Calculations on a molecule of O2 occupying an interstice in an amorphous oxide of Ga and Zn in the atomic ratio 2:1 with DD-PBE0 (remark: a learned potential made the glass; not checked against measurements; it may sooner change its charge at most sites; a lower hop is often missed; one hop doesn't show how mobile it is) yield a standard deviation over sites beside voids of the lowest single-hop barrier (charge 0, O2 moves to another place) of 1.08 eV. With HSE06 on r2SCAN+rVV10 geometries, we obtain for vacancy-compensated In-doped Pca2₁ ZrO2, In on 6.25% of cation sites and vacancies on 1.56% of O sites ((001) film, 0% biaxial strain, one Zr30In2O63 SQS, lowest-barrier unconstrained switching path found, 32 f.u.) a calculated band gap (at the transition state) of 5.0 eV. Calculations on electron-impact dissociative attachment of WOCl4(AsH3) gas forming WOCl3(AsH3) and Cl⁻ with CCSD(T)//ωB97X-D3(BJ) (remark: not checked against measurements; some of this molecule's thresholds have a large triples correction) yield a thermochemical threshold energy at 0 K of -1.03 eV. Calculations on the association complex formed by NbBr5 and SiH(CH3)3 in the gas phase before they exchange ligands to yield NbHBr4 and SiBr(CH3)3 (2S+1 = 1) with PBE0-D3(BJ)//ωB97X-D3(BJ) (remark: not checked against measurements) yield an enthalpy at 298 K relative to the separated reactants of -51.3 kJ/mol. With r2SCAN, we obtain for a freestanding nanowire (growth direction [111], diameter 0.44 nm) of ruthenium aluminide (RuAl) (Pm-3m, #221) (6-atom Al3Ru3 repeat unit, axial transport at 300 K) (remark: not checked against measurements; magnetic here, unlike the bulk, perhaps spuriously; another spin state competes; another spin state is nearly tied, and may conduct very differently) a ballistic conductance (Fermi level shifted by -0.2 eV) of 1.77 G₀, a ballistic conductance (Fermi level shifted by -0.1 eV) of 1.09 G₀, a ballistic conductance (Fermi level shifted by +0.1 eV) of 2.16 G₀ and a ballistic conductance (Fermi level shifted by +0.2 eV) of 2.01 G₀. With r2SCAN+rVV10, we obtain for the band of the skeletal bend at N bonded to two C and two Ru (mixed with the rock of CH3 bonded to N; symmetric Ru-N stretch of N bonded to two C and two Ru; the highest in wavenumber of 3 such; one mode per cell) at the reacting site after the step Ti(NMe2)4 → Ti(NMe2)3* + NMe2* on Ru(0001), with a quarter layer of O in hcp hollows (2×2) (1.0 nm² cell) (remark: not checked against measurements; the product may have lower forms) an infrared intensity (per cell, field normal to the surface) of 0.1 km/mol. With PBEsol on r2SCAN geometries, we obtain for Zn impurity in zirconium monocarbide (ZrC) (Fm-3m, #225) (chemical-potential range limited by precipitation of the pure elements or by vacancies forming spontaneously, without other compounds as competing phases) (remark: the same calculation in r2SCAN missed its lab check; this route is in doubt) an equilibrium activation energy of diffusion by Zr vacancies, from its most stable site (Zr-rich) of 12.39 eV and an equilibrium activation energy of diffusion by Zr vacancies, from its most stable site (C-rich) of 9.48 eV. Calculations on GaSb (F-43m) (in uniaxial strain normal to (110), lateral lattice held) with r2SCAN (remark: not checked against measurements) yield an ideal strength in uniaxial strain (first peak of the true stress) of 11.0 GPa, an engineering tensile strain at the peak stress of 24 % and a ratio of the ideal strength to the longitudinal modulus of 0.105. With LDA on r2SCAN+rVV10 geometries, we obtain for the short-circuited Ir/o-Hf0.5Zr0.5O2/Ir heterostructure (polar Pca2_1 phase, all layers (111)-oriented) (6 cation planes thick, ordered alloy, fcc Ir strained to fit the film, abrupt single-domain model, polarization counted from cubic fluorite, with 1 O removed for each outermost cation at its top interface, polarized toward the top interface) (remark: not checked against measurements; includes any change in the interface's reconstruction) an energy change from the stoichiometric interface (relative to O2 at 0 K, uncorrected) of 3.97 eV per O removed. With HSE06, we obtain for a defect pair of a Te vacancy and interstitial H (V_Te–H_i) in zinc-blende ZnTe (lowest-energy structure taken separately for each charge) (remark: not checked against measurements) a lowest principal value of the elastic dipole (positive if it expands the crystal) (charge +1, Fermi level at the valence band top) of -5.3 eV, a middle principal value of the elastic dipole (positive if it expands the crystal) (charge +1, Fermi level at the valence band top) of 2.6 eV and a highest principal value of the elastic dipole (positive if it expands the crystal) (charge +1, Fermi level at the valence band top) of 3.3 eV. With HSE06, we obtain for a defect pair of substitutional W on the Hf site and interstitial H (W_Hf–H_i) in monoclinic hafnia (total magnetic moment 1 μB for q = +2 and 2 μB for q = +1, metastable configuration at q = +1) (remark: the pair isn't bound at some charges; the host also self-traps holes; from an extrapolated curve; such barriers missed their lab check, and real ones can be far lower) a classical capture barrier from the configuration-coordinate curves (hole capture at charge +1) of 1.44 eV. With HSE06-D3(BJ)//r2SCAN+rVV10 with a ωB97M-V cluster correction, we obtain for the etch step (*Si)SiH3 + *Ge-H → *Si-*Ge + SiH4(g) (SiH4 leaving, with a neighbour's H; once the site has reacted with 2 H2) on (100) surface of Si0.5Ge0.5 in the 2×1 reconstruction with one H at each end of every dimer (Si site with initial bond lengths Si–H 1.48, 1.49, 1.49 Å and Si–Si 2.35 Å, 2.35 Å bond cleaved, 1.22 nm² cell) (remark: r2SCAN+rVV10 missed its lab check on desorption; may include the relief of strain in an etched pit; one random arrangement of the alloy) a reaction energy (to the separated products) of 2.17 eV. Calculations on an intermediate of the gas-phase silylation Ir(acac)(cod) + SiH2Cl2 → Ir(SiHCl2)(cod) + Hacac (singlet, whose only reacting bonds are the old Ir-O and the new Ir-Si; Hacac: acetylacetone (enol), acac: acetylacetonate, cod: 1,5-cyclooctadiene) with ωB97M-V//ωB97X-D3(BJ) (remark: not checked against measurements) yield an enthalpy at 298 K relative to the separated reactants of -81.1 kJ/mol. With PBEsol ΔSCF on r2SCAN+rVV10 geometries, we obtain for a Si atom (bonded to 2 F, and to O of the surface) of intact adsorbed SiF2 on Si(100)-(2×1), with one OH and one H on each dimer, and every OH on the same side of the row (coverage 0.85 per nm²) (remark: not checked against measurements; the surface is metastable, as it has a lower form; at best metastable, as a reacted form is lower) a core-level Si 2p3/2 binding-energy shift (relative to Si bonded to 2 F in gaseous SiF2) of -3.68 eV. Calculations on Be migration by the vacancy mechanism in NbC (Fm-3m) (on C's site, paired with a vacancy of C) with r2SCAN (remark: this method missed its lab check; sensitive to the numerical settings) yield an activation energy of diffusion at a fixed vacancy concentration of 2.44 eV. Calculations on one Br atom on free-standing graphene with one N_4V_2 centre (a divacancy whose 4 rim atoms are N) (permeation TS) with r2SCAN+rVV10 (remark: the spin state depends on the k-mesh) yield a net spin moment of 1 μB. Calculations on a defect pair of substitutional Li on the Al site and substitutional Ti on the Al site (Li_Al–Ti_Al) in wurtzite aluminum nitride (charge 0, spin 1/2, about Cs symmetry, nucleus: Al with 4 N at 1.87 to 1.91 Å, 1.89 Å from the atom with the most spin, mean of 2 alike) with HSE06 yield a quadrupole coupling eQVzz/h of ²⁷Al of 5.39 MHz, a field-gradient asymmetry η of 0.41, a net spin on the atom (in its Voronoi cell) of -0.003 electrons, a net s spin on the atom (in its PAW sphere) of -0.003 electrons, a net p spin on the atom (in its PAW sphere) of -0.005 electrons and a net d spin on the atom (in its PAW sphere) of 0.003 electrons. Calculations on an O atom (bonded to 1 Ga and 3 Zn at 1.84 to 2.28 Å) in Ga-Zn-O in the amorphous phase (Ga:Zn at. ratio 1:1) (defect-free quenched configuration #4) with r2SCAN with semicore states (remark: such values missed their lab check; a learned potential made the glass) yield a quadrupole coupling C_Q of ¹⁷O of -3.31 MHz. Calculations on Si on Al's site near the interface of amorphous Al2O3 on amorphous SiO2 (1.7 Å into the amorphous Al2O3 from interface 2, at a site bonded to 4 O) with HISS (remark: one site in one model; includes a wider rearrangement of the stack; not converged with the cell's size; an unsure charge correction; the same calculation in HSE06 missed its lab check) yield an effective correlation energy U (charge 0) of -1.67 eV. With LAK on r2SCAN geometries, we obtain for an O atom (bonded to 2 Ga and 1 Zn; 2.48 Å from the defect) at an O vacancy with one H 2.1 Å away (charge -1; as H on metal; the missing O was bonded to 1 Ga and 3 Zn; the metals nearest to the vacant site are Ga at 1.7 Å, Zn at 1.8 Å, Zn at 2.0 Å, Zn at 2.6 Å and Zn at 2.7 Å) in non-crystalline InGaZnO4 formed by cooling at 270 kelvin per picosecond (remark: such values missed their lab check; a learned potential made the glass; it may ionize in a larger cell; metals trap two of the electrons, and in HSE06 such forms are almost never as stable as charge +1; includes a lasting rearrangement of the glass) a quadrupole coupling C_Q of ¹⁷O of 5.03 MHz. Calculations on a defect pair of substitutional Sn on the Ga site and interstitial H (Sn_Ga–H_i) in ZB gallium(III) arsenide (charge 0, atom: As with 3 Ga at 2.45 Å and 1 Sn at 2.83 Å, 2.8 Å from the defect) with HSE06 ΔSCF on r2SCAN geometries (remark: such values missed their lab check; one k-point can split like atoms by about 0.3 eV) yield a core-level As 3d binding-energy shift (relative to the perfect crystal) of -0.25 eV. Calculations on interstitial N in α-Al2O3 (R-3c) (charge +3, no free-carrier scattering, 1e20 defects/cm³, averaged over directions) with HSE06 (partly with r2SCAN force constants) + T-matrix and Boltzmann transport (remark: the same calculation in r2SCAN missed its lab check on dopants that give free carriers; the defect's scattering is probably a little low) yield a lattice thermal conductivity at 300 K (free paths limited by boundaries to 20 nm) of 9.62 W/(m K), a lattice thermal conductivity at 300 K (free paths limited by boundaries to 100 nm) of 14.8 W/(m K) and a lattice thermal conductivity at 300 K (free paths limited by boundaries to 1000 nm) of 21.9 W/(m K). With r2SCAN ΔSCF on r2SCAN+rVV10 geometries, we obtain for a C atom (in C8H21N2Si; bonded to 3 H and C; one of 6 alike) of reacted SiH2(NHtBu)2 (split into C8H21N2Si (on O) and H (on Mo)) on Mo(110)-(2×1) with 0.5 ML of O in threefold hollow sites (0.55 nm⁻² coverage) (remark: its lab check passed, but had no case like this; other products may be lower) a core-level C 1s binding energy (from the Fermi level, calibrated to one measured line) of 284.61 eV. Calculations on the 12 O atoms (those within 4 Å of the defect) at interstitial H (charge -1; as H on metal; nearest metals Ga at 1.8 Å, In at 1.9 Å, Ga at 3.1 Å, Ga at 3.3 Å and Ga at 3.3 Å) in amorphous mixed oxide of indium, gallium and zinc in the atomic proportions 1:3:2 with r2SCAN (remark: not checked against measurements; a learned potential made the glass; usually not the lowest form at this charge; includes a lasting rearrangement of the glass; without the cell's charged background, about 0.2 eV higher per unit of positive charge) yield a mean initial-state O 1s binding-energy shift (relative to the same atoms without the defect) of -0.06 eV.